Computed values

Calculations on Ni3(AsO4)2 (Cmce) with PBEsol+DMFT at 600 K yield a share of one kind of magnetic ion in the states at the poorer edge of the gap by DMFT of 0.00 %.

With DFT (r2SCAN), we obtain for the (131) surface of Y3C2 (C2/m) a surface energy of 0.98 J/m2.

With hybrid DFT (HSE06), we obtain for orthorhombic Cu<sub>3</sub>Dy<sub>2</sub>CsS<sub>5</sub> (No. 63) (remark: 4f levels left out) a calculated least direct gap of 2.41 eV.

Calculations on Ca2Zn3Pb6 (Cmcm) with DFT (r2SCAN) yield a calculated band gap of 0.00 eV.

With derived from r2SCAN and from diffusion Monte Carlo on cohesion (with LDA's fixed nodes), we obtain for spinel magnesium thioaluminate a cohesive energy per volume by diffusion Monte Carlo of 0.229 eV/Å³.

Calculations on a (001) slab of orthorhombic rubidium tetrathiomolybdate (Rb<sub>2</sub>MoS<sub>4</sub>) (No. 62) with r2SCAN+rVV10 yield a surface energy of 0.21 J/m2.

Calculations on orthorhombic ditungsten carbide (W<sub>2</sub>C) (No. 60) with DFT (PBEsol) yield a bulk modulus of 358 GPa.

With r2SCAN+DMFT at 600 K with U = 7.6 eV and a fixed double counting, we obtain for orthorhombic Ga<sub>3</sub>FeV<sub>12</sub> (No. 47) (u: 7.6, double counting: fixed, bands: r2scan, kelvin: 600) a magnetic ions' share of the states at the poorer edge of the gap by DMFT, taken as 0 if there is no gap or a wide band sets it of 0.00 %.